{"formula": "FeMn2As", "sg": "#216", "xc": "OFR2", "remark": "doubtful", "density of states within about 0.2 eV of the Fermi level [states/eV per atom]": 0.658, "mean Fermi velocity [10⁵ m/s]": 1.891, "spin polarisation near the Fermi level [%]": 98.78, "largest spin moment on one atom [μB]": 2.686}